DFT results

crystal & symmetry & system & method & remark & result \\
\hline
aluminum arsenide & F$\bar{4}$3m, no. 216 & Al PKA, 17.2 eV PKA bonded to 4 As, 144-atom supercell, 0 K, recoil along [1 1 0.17], 28° from the direction to a bonded neighbor, impact parameter 0.5 Å relative to the Al atom 4.0 Å ahead, single trajectory & RPBE on r²SCAN geometries & not checked against measurements & energy stored in the relaxed damage 4.70 eV \\
molybdenum disulphide & - & S PKA, 2H, bonded to 3 Mo, 150 atoms at 0 K, r2SCAN+rVV10 lattice, kick [0.8 -1 0.2 -0.14], 60° off bond, 1.4 Å impact parameter with the S atom 2.8 Å ahead & r²SCAN molecular dynamics & not checked against measurements & energy stored in the relaxed damage (after a recoil of 13.1 eV) 6.00 eV; energy stored in the relaxed damage (after a recoil of 14.3 eV) 6.00 eV \\
GaInAs$_{2}$ & - & In PKA, CuAu-type ordered zincblende, As_4 first-neighbour shell, 144 atoms, T = 0 K, direction about 3° from [001] and 50° to the closest bond, passing 2.0 Å from the As atom 1.7 Å ahead, one MD run with a 18.8 eV recoil & PBEsol on r²SCAN geometries & not checked against measurements & energy stored in the relaxed damage 4.48 eV \\
disilicon dinitride oxide & - & Si PKA, sinoite structure, c < b < a, PKA bonded to 3 N and 1 O, 200-atom cell, 0 K, recoil along [-0.25 0.69 1], 46° from the nearest bond direction, impact parameter 0.5 Å to the O atom 3.3 Å ahead, single trajectory at E$_{PKA}$ = 46.9 eV & r²SCAN & not checked against measurements & energy stored in the relaxed damage 8.22 eV \\